Computed values

| Crystal | Space group | Case | Functional | Remark | Result |
|---|---|---|---|---|---|
| tetragonal GeO2 | - | Pt_Ge, lowest formation energy configuration for each q | DFT-r2SCAN | the supercell may bias an open shell's anisotropy; not checked against measurements | P_min (q = +1, EF at VBM), lowest principal value of the elastic dipole tensor Pij (P > 0 for expansion) 5.4 eV; middle principal elastic dipole moment at charge +1, Fermi level at VBM (sign convention: positive expands the crystal) 7.0 eV; largest principal value of the elastic dipole tensor in charge state +1 with the Fermi level at the VBM (positive for lattice expansion) 13.7 eV |
| wurtzite GaN | P63mc | Fe_Ga–Zn_Ga center, lowest formation energy configuration for each q | DFT-r2SCAN | not checked against measurements | lowest principal elastic dipole moment at charge 0 (positive sign: defect expands the lattice) -2.4 eV; P2 (q = 0), elastic dipole tensor eigenvalue with P1 ≤ P2 ≤ P3 (positive for expansion) 3.2 eV; maximum eigenvalue of the elastic dipole tensor Pij for q = 0 (positive = expansive) 3.4 eV |
| 4H-SiC | - | Sc_Si–F_i center, lowest formation energy configuration for each q | DFT-HSE06 | not checked against measurements | lowest principal elastic dipole moment at charge 0 (positive sign: defect expands the lattice) 24.5 eV; P2 (q = 0), elastic dipole tensor eigenvalue with P1 ≤ P2 ≤ P3 (positive for expansion) 24.7 eV; maximum eigenvalue of the elastic dipole tensor Pij for q = 0 (positive = expansive) 35.7 eV |
| cubic Y2O3 | - | Al_Y–N_O center, lowest formation energy configuration for each q | DFT-r2SCAN | the supercell may bias an open shell's anisotropy; not checked against measurements | lowest principal elastic dipole moment at charge 0 (positive sign: defect expands the lattice) -12.1 eV; P2 (q = 0), elastic dipole tensor eigenvalue with P1 ≤ P2 ≤ P3 (positive for expansion) -9.4 eV; maximum eigenvalue of the elastic dipole tensor Pij for q = 0 (positive = expansive) -7.2 eV |
| zinc-blende GaAs | - | Pd_Ga, lowest formation energy configuration for each q | DD-r2SCAN | the spin is unsure | P_min (q = -1, EF at VBM), lowest principal value of the elastic dipole tensor Pij (P > 0 for expansion) -2.8 eV; middle principal elastic dipole moment at charge -1, Fermi level at VBM (sign convention: positive expands the crystal) -1.9 eV; largest principal value of the elastic dipole tensor in charge state -1 with the Fermi level at the VBM (positive for lattice expansion) 5.2 eV |
| HfO2 | Pca21 | Sc on Hf's site next to Ta on Hf's site, in its lowest form at each charge | DFT-HSE06 | not checked against measurements | lowest principal elastic dipole moment at charge 0 (positive sign: defect expands the lattice) -5.3 eV; P2 (q = 0), elastic dipole tensor eigenvalue with P1 ≤ P2 ≤ P3 (positive for expansion) -4.3 eV; maximum eigenvalue of the elastic dipole tensor Pij for q = 0 (positive = expansive) -2.9 eV |
| periclase (MgO) | - | N_O–Ti_Mg center, lowest formation energy configuration for each q | DFT-r2SCAN | not checked against measurements | P_min (q = +1, EF at VBM), lowest principal value of the elastic dipole tensor Pij (P > 0 for expansion) 3.0 eV; middle principal elastic dipole moment at charge +1, Fermi level at VBM (sign convention: positive expands the crystal) 3.0 eV; largest principal value of the elastic dipole tensor in charge state +1 with the Fermi level at the VBM (positive for lattice expansion) 3.1 eV |
| α-Al2O3 | - | La_Al–Y_Al center, lowest formation energy configuration for each q | DFT-HSE06 | the supercell may bias an open shell's anisotropy; not checked against measurements | P_min (q = +2, EF at VBM), lowest principal value of the elastic dipole tensor Pij (P > 0 for expansion) 46.1 eV; middle principal elastic dipole moment at charge +2, Fermi level at VBM (sign convention: positive expands the crystal) 48.6 eV; largest principal value of the elastic dipole tensor in charge state +2 with the Fermi level at the VBM (positive for lattice expansion) 55.8 eV |
| zircon-type ZrSiO4 | - | N_O–Y_Zr center, lowest formation energy configuration for each q | DD-r2SCAN | the pair may not be bound; not checked against measurements | P_min (q = -2, EF at VBM), lowest principal value of the elastic dipole tensor Pij (P > 0 for expansion) 16.9 eV; middle principal elastic dipole moment at charge -2, Fermi level at VBM (sign convention: positive expands the crystal) 17.0 eV; largest principal value of the elastic dipole tensor in charge state -2 with the Fermi level at the VBM (positive for lattice expansion) 23.1 eV |
| alpha-quartz SiO2 | P3221 | Al on Si's site next to Mg on Si's site, in its lowest form at each charge | DD-r2SCAN | depends on the cell's size; not checked against measurements | P_min (q = -1, EF at VBM), lowest principal value of the elastic dipole tensor Pij (P > 0 for expansion) -10.9 eV; middle principal elastic dipole moment at charge -1, Fermi level at VBM (sign convention: positive expands the crystal) 11.7 eV; largest principal value of the elastic dipole tensor in charge state -1 with the Fermi level at the VBM (positive for lattice expansion) 17.5 eV |
| C | Fd-3m | N on C's site next to Sn on C's site, in its lowest form at each charge | DFT-r2SCAN | - | P_min (q = -1, EF at VBM), lowest principal value of the elastic dipole tensor Pij (P > 0 for expansion) 28.5 eV; middle principal elastic dipole moment at charge -1, Fermi level at VBM (sign convention: positive expands the crystal) 48.8 eV; largest principal value of the elastic dipole tensor in charge state -1 with the Fermi level at the VBM (positive for lattice expansion) 82.1 eV |
| c-Si | - | Pd_Si–H_i center, lowest formation energy configuration for each q | DFT-r2SCAN | - | lowest principal elastic dipole moment at charge 0 (positive sign: defect expands the lattice) -7.5 eV; P2 (q = 0), elastic dipole tensor eigenvalue with P1 ≤ P2 ≤ P3 (positive for expansion) 1.3 eV; maximum eigenvalue of the elastic dipole tensor Pij for q = 0 (positive = expansive) 8.2 eV |
| wurtzite AlN | - | Ge_Al–Mg_Al center, lowest formation energy configuration for each q | DFT-HSE06 | not checked against measurements | P_min (q = +1, EF at VBM), lowest principal value of the elastic dipole tensor Pij (P > 0 for expansion) 5.8 eV; middle principal elastic dipole moment at charge +1, Fermi level at VBM (sign convention: positive expands the crystal) 6.1 eV; largest principal value of the elastic dipole tensor in charge state +1 with the Fermi level at the VBM (positive for lattice expansion) 10.6 eV |
| CuAu-I ordered In0.5Ga0.5As | - | S_As–Va_Ga center, chemically ordered alloy, most stable configuration at every charge state | DFT-HSE06 | not checked against measurements | lowest principal elastic dipole moment at charge 0 (positive sign: defect expands the lattice) -6.4 eV; P2 (q = 0), elastic dipole tensor eigenvalue with P1 ≤ P2 ≤ P3 (positive for expansion) -3.9 eV; maximum eigenvalue of the elastic dipole tensor Pij for q = 0 (positive = expansive) 2.1 eV |